DFT results

formula	case	functional	remark	result
wet-etch step in which the Ge-O bond of the SiGe oxide model Ge(OH)₃-OSiH₃ is acid-hydrolyzed with aqueous H₃O⁺	microsolvated by 2 extra waters, 1 mol/L etchant, associative route	r2SCAN-D4/SMD//B3LYP-D4	this method missed its lab check; probably too high, as the hydronium must stay beside the bond	Gibbs free energy of the reactant complex relative to the separated reactants at 25 °C 20.5 kJ mol⁻¹; ΔG(INT1, adduct) at 25 °C relative to separated reactants 34.4 kJ mol⁻¹; Gibbs free energy of the second transition state (H transfer) relative to the separated reactants at 25 °C 50.3 kJ mol⁻¹; ΔG of the second intermediate vs. separated reactants (adduct, 25 °C) 40.8 kJ mol⁻¹; relative Gibbs energy of TS3 (Ge-O scission and H transfer, 25 °C, separated reactants = 0) 47.0 kJ mol⁻¹; ΔG of the product complex vs. separated reactants (25 °C) 34.6 kJ mol⁻¹
amorphous InGaZnO4 (cooled at 3 K/ps)	O atom (bonded to 2 In and 1 Ga; 2.71 Å from the defect) at an O vacancy with one H 3.6 Å away (charge -1; as H on metal; the missing O was bonded to 2 In and 1 Zn; the metals nearest to the vacant site are Zn at 1.4 Å, Ga at 1.5 Å, In at 2.4 Å, Zn at 2.9 Å and Zn at 3.5 Å)	LAK on r2SCAN geometries	such values missed their lab check; a learned potential made the glass; metals trap two of the electrons, and in HSE06 such forms are almost never as stable as charge +1	¹⁷O C_Q 5.39 MHz
pristine Mo(110) slab	band of the umbrella of CH3 bonded to C (one mode per cell) at the reacting site after the step Pt(MeCp)Me3 → Pt(MeCp)Me2* + Me*, 1.1 nm² supercell	DFT-PBEsol	not checked against measurements; other bonds also changed, which the equation doesn't show; the product may have lower forms	infrared band strength per cell for out-of-plane polarisation 1.4 km/mol
ZnTe	substitutional Pb on the Zn site	r2SCAN+rVV10 with HSE06 band edges	spin-orbit coupling matters here, and is left out	E(+/0) - E_VBM 0.68 eV; E_CBM - E(+/0) 1.65 eV
diffusive transport of hafnium along the Cu(111)/TiN(111) coincidence interface (TiN terminated by N)	4:3 surface unit cells, twist angle 30°, in-plane strain in TiN of -2.4% and -2.4%	DFT-r2SCAN	this method missed its lab check; an idealized interface	energy of substitutional Hf relative to the lowest-energy Hf configuration there 0.14 eV; energy of the Hf–vacancy complex on Cu sites above the most stable Hf configuration there 0.00 eV; interstitial or interstitialcy Hf defect energy, with the most stable Hf state there as zero 2.83 eV
ligand loss from Ir(acac)(CH₃C(O)CHC(CH₂)O)* to give Ir(acac)* and CH₃C(O)CHC(CH₂)O* on Ir(100)	acac: acetylacetonate	harmonic transition-state theory on r2SCAN+rVV10//rev-vdW-DF2	the same calculation in rev-vdW-DF2 missed its lab check on barriers; the barrier may be far too high, as the path may not begin at the reactant's lowest pose	decadic logarithm of the forward rate coefficient in s⁻¹ at 200 °C 0.0; decadic logarithm of the forward rate coefficient in s⁻¹ at 300 °C 2.6; decadic logarithm of the forward rate coefficient in s⁻¹ at 400 °C 4.4; log10(k_rev/s⁻¹) at 300 °C, per site at unit coverages 0.9
P at the Ru(0001)/bilayer graphene coincidence interface	most compressed Ru site, substitutional, solute density 1 per 0.82 nm², matching ratio 13:16 surface cells, θ = 13.9°, graphene strain of -1% and -1%	r2SCAN+rVV10	not checked against measurements; an idealized interface, with no sites tried inside the graphene	solute binding energy relative to a substitutional site in bulk Ru, negative if bound -1.35 eV
monoclinic HfO₂	substitutional La on the Hf site neighboring substitutional La on the Hf site, q = -1, S = 1/2, approximately C1 symmetry	DD-PBE0 on HSE06 geometries	this charge is never the stable one	total net spin on hafnium atoms -0.03 electrons; total net spin on lanthanum atoms 0.01 electrons; total net spin on oxygen atoms 1.02 electrons
polar Pca2₁ phase of ZrO₂ with 6.25 cat.% Na and compensating vacancies on 4.69% of O sites	fully relaxed, single Zr₃₀Na₂O₆₁ SQS	HSE06 on r2SCAN+rVV10 geometries	not checked against measurements	calculated electronic band gap (counting any defect levels) 5.15 eV
Si(111) with a full top-site H termination (one H per top Si atom) after adsorbing 3.5 H per nm²	removal of one surface atom as SiH3(g), surface unit cell of 1.15 nm²	RPBE//r2SCAN+rVV10	not checked against measurements; a rebuilt layer, which a real surface needn't reach; an upper bound	E_removal (easiest site found, any ligands from the surface) 2.64 eV
clean tungsten (110) surface	reaction Et* → CH2=CH2* + H* (ligand's decomposition on a metal; following C2H6 → Et* + H), surface cell area 1.13 nm²	transition-state theory on rev-vdW-DF2//r2SCAN+rVV10	-	log₁₀ of the first-order rate constant for barrier crossing at 100 °C, in s⁻¹ 10.9; log₁₀ of the first-order rate constant for barrier crossing at 200 °C, in s⁻¹ 11.3; log₁₀ of the first-order rate constant for barrier crossing at 300 °C, in s⁻¹ 11.6; log₁₀ of the first-order rate constant for barrier crossing at 400 °C, in s⁻¹ 11.8
a-InGaZnO (In:Ga:Zn = 1:1:4)	Zn atom (bonded to 5 O; 3.77 Å from the defect) at an O vacancy with one H 3.4 Å away (charge -1; as H on metal; the missing O was bonded to 1 Ga and 2 Zn; the metals nearest to the vacant site are Zn at 1.6 Å, Zn at 1.7 Å, Zn at 2.1 Å, Zn at 2.2 Å and Zn at 3.3 Å)	HSE06 on r2SCAN geometries	such values missed their lab check; a learned potential made the glass; it may ionize in a larger cell; metals trap two of the electrons, and in HSE06 such forms are almost never as stable as charge +1; includes a lasting rearrangement of the glass	⁶⁷Zn C_Q 19.3 MHz
gas-phase protolysis SiH(N(CH3)2)3 + CH3SH → Si(N(CH3)2)3(SCH3) + H2	-	PBE0-D3(BJ)//ωB97X-D3(BJ)	the same calculation in ωB97M-V missed its lab check on activation energies	enthalpic barrier at 298 K from infinitely separated reactants along the singlet reaction path 153.3 kJ mol⁻¹
4H-SiC	C on the Si site neighboring substitutional Cl on the C site, hexagonal (h) C site and quasicubic (k) Si site, spin moment 0 μB (q = +3) and 1 μB (q = +2), metastable at q = +2	DFT-r2SCAN	such values missed their lab check	E_rel (q = +3, from the q = +2 geometry) 0.37 eV; Huang–Rhys S of the final charge state +3 after a vertical transition at the geometry of charge state +2 4.6; effective vibrational energy ħΩ of the charge +3 state along the +3/+2 configuration coordinate 74 meV; E_rel (q = +2, from the q = +3 geometry) 0.34 eV; Huang–Rhys S of the final charge state +2 after a vertical transition at the geometry of charge state +3 4.4; effective vibrational energy ħΩ of the charge +2 state along the +3/+2 configuration coordinate 70 meV
amorphous indium-zinc oxide (1:3 In:Zn)	In atom (neighbours O at 2.07, 2.08, 2.17, 2.23 and 2.24 Å; nearest metal Zn at 3.08 Å; 3.94 Å from the defect) at an O vacancy (charge +2; the missing O was bonded to 3 In and 1 Zn; nearest metals In at 2.0 Å, Zn at 2.3 Å, In at 2.4 Å, In at 2.7 Å and In at 3.5 Å)	HSE06 on r2SCAN geometries	such values missed their lab check, which had only other elements; a learned potential made the glass; includes a lasting rearrangement of the glass; the sign means little, as η is near 1	¹¹⁵In quadrupolar coupling constant C_Q 319 MHz; ηQ 0.94
B-Ta₂O₅	substitutional Pd on the Ta site	DFT-HSE06	-	luminescence band width at 300 K for capture of a hole by the defect with charge -2 0.72 eV
GaN(101̄0) with each surface Ga terminated by one F and each surface N by one H	etch step *GaF + HCl(g) → *GaF-Cl + H (on 1 N) (HCl splitting its H-Cl bond), 0.99 nm² supercell	transition-state theory on HSE06-D3(BJ)//r2SCAN+rVV10	not checked against measurements	log10(r/s⁻¹) for barrier crossing per vacant site from the gas at 1 Torr and 25 °C -33.9; log10(r/s⁻¹) for barrier crossing per vacant site from the gas at 1 Torr and 250 °C -18.4; log10(r/s⁻¹) for barrier crossing per vacant site from the gas at 1 Torr and 600 °C -9.9; log10 of the rate constant in s⁻¹ for passage from the adsorbed state through the TS at 25 °C -32.0; log10 of the rate constant in s⁻¹ for passage from the adsorbed state through the TS at 250 °C -13.4; log10 of the rate constant in s⁻¹ for passage from the adsorbed state through the TS at 600 °C -3.5
hydroxylated β-Ga2O3(010), with 5.8 terminal OH and 5.8 bridging OH per nm²	reaction O-InMe(dmp)* + H2O → O-In(OH)(dmp)* + CH4 (co-reactant's ligand exchange; following O-H* + InMe2(dmp) → O-InMe(dmp)* + CH4; the grafted In is bonded to two OH of the surface; dmp = 3-dimethylaminopropyl), 1.37 nm² cell	transition-state theory on ωB97M-V//r2SCAN+rVV10	r2SCAN+rVV10 missed its lab check on barriers; a higher saddle may lie on the way; the barrier may be largely the molecule's release from another site	common logarithm of the rate constant in s⁻¹ for the adsorbed reactant to cross the barrier at 300 °C -0.5; common logarithm of the rate constant in s⁻¹ for the adsorbed reactant to cross the barrier at 400 °C 1.4
dissociation of surface-bound SiH₃N(C(CH₃)(NCH₃))(CH₃) into surface-bound SiH₂N(C(CH₃)(NCH₃))(CH₃) and H on Ni/Si-terminated NiSi(010) (axes b < a < c)	-	rev-vdW-DF2	it probably has a faster way to split	Si-H bond length in the transition state (breaking bond) 2.09 Å; ν_imag of the transition state (magnitude, slab frozen) 264 cm-1; transition-state net Bader charge of the adsorbate -1.23 e; zero-point energy correction to the forward activation energy -0.06 eV
amorphous gallium-zinc oxide (1:2 Ga:Zn)	Zn atom (neighbours O at 1.88 and 1.93 Å; H at 1.74 Å; nearest metal Ga at 2.55 Å; 1.55 Å from the defect) at an O vacancy holding one H (charge 0; as H on metal; the missing O was bonded to 2 Ga and 1 Zn; nearest metals Zn at 1.6 Å, Ga at 1.9 Å, Ga at 2.1 Å, Zn at 3.1 Å and Zn at 3.5 Å)	HSE06 on r2SCAN geometries	not checked against measurements; a learned potential made the glass; the isotropic part lacks core polarization; this form is never the stable one in HSE06	isotropic ⁶⁷Zn hyperfine coupling constant 58.2 MHz; ⁶⁷Zn hyperfine coupling Axx (smallest-magnitude principal value) 44.9 MHz; principal ⁶⁷Zn HFCC (middle in magnitude) 46.0 MHz; largest-magnitude principal component of the zinc-67 hyperfine interaction 83.6 MHz
the transition state in the aqueous cleavage of the Hf-O bond of Hf(OH)3-OHf(OH)3 (a cluster model of HfO2) by water	no further explicit waters, etchant at 1 mol/L, hydrolysis; at this point: Hf-O breaks	B3LYP-D4/C-PCM	-	distance between the central Hf and the leaving O 3.352 Å; magnitude of the unstable-mode frequency 34 cm-1
clean (110)-oriented GaAs surface	reaction Zn(C2H5)2(g) → ZnC2H5* + C2H5* (dissociative adsorption; ZnC2H5 goes to the As atom and C2H5 to the Ga atom) at two top atoms that face each other across a trough (bare Ga and bare As), surface cell area 1.35 nm²	r2SCAN+rVV10	-	interatomic distance of the newly created Zn-As bond in the reaction product 2.39 Å; interatomic distance of the newly created C-Ga bond in the reaction product 2.02 Å
amorphous In-Ga oxide (In:Ga = 1:5)	O atom (bonded to 2 In and 1 Ga; 3.27 Å from the defect) at an O vacancy (charge +2; the missing O was bonded to 3 Ga; nearest metals Ga at 2.2 Å, Ga at 2.3 Å, Ga at 2.3 Å, Ga at 3.4 Å and In at 3.4 Å)	DFT-r2SCAN	such values missed their lab check; a learned potential made the glass; the sign means little, as η is near 1	¹⁷O C_Q 5.37 MHz; ηQ 0.94
bare Ge(100) p(2×2) surface with tilted dimers	C atom (in C2H6N; bonded to 3 H and N; one of 2 alike) of the adsorbed product of the step SiH(NMe2)3 → SiH(NMe2)2* + NMe2*, 0.78 nm⁻² coverage	r2SCAN on r2SCAN+rVV10 geometries	the product may have lower forms	atoms-in-molecules (AIM) charge on C in the ground state 0.43 e; q_Bader(C) with the core hole (hole charge included) -0.77 e; Bader electron gain ΔN of the adsorbate in response to core ionization (overestimates the transferred charge) 0.22